Simulation summary

When cubic W₄GaSe₈ (F-43m, no. 216) (using the W₄GaS₈ cell parameters) is calculated with DFT-LDA (remark: doubtful: the average over energy may be far from the value at the Fermi level itself, and can even change the other way), the density of states within about 0.4 eV of the Fermi level is 0.372 states/eV per atom.
When monoclinic HfTaO₄ (P2₁/c, no. 14) is calculated with GGA-PBEsol (remark: doubtful), the density of states within about 0.4 eV of the Fermi level is 0.465 states/eV per atom.
We ran rev-vdW-DF2 on orthorhombic Sc₃AlB₂N₆ (Amm2, no. 38) (using the Ga₃AlB₂N₆ cell parameters) (remark: doubtful) and found that its density of states within about 0.4 eV of the Fermi level is 0.214 states/eV per atom.
We ran GGA-PBEsol on orthorhombic CoRhAl₂ (Imm2, no. 44) (remark: doubtful: the average over energy may be far from the value at the Fermi level itself, and can even change the other way) and found that its density of states within about 0.4 eV of the Fermi level is 0.391 states/eV per atom.
When CuPt-ordered GaAs₀.₅Sb₀.₅ is calculated with DFT-LDA, the density of states within about 0.4 eV of the Fermi level is 0.069 states/eV per atom.
When trigonal NbWTe₄ (P-3m1, no. 164) is calculated with SCAN (remark: doubtful), the density of states within about 0.4 eV of the Fermi level is 0.441 states/eV per atom.
When rhombohedral Zn₆TeSe₅ (R32, no. 155) (using the Mn₆TeSe₅ cell parameters) is calculated with GGA-PBE (remark: doubtful), the density of states within about 0.4 eV of the Fermi level is 0.118 states/eV per atom.
We ran LAK on Chevrel-phase NaMo₆Se₈ and found that its density of states within about 0.4 eV of the Fermi level is 0.501 states/eV per atom.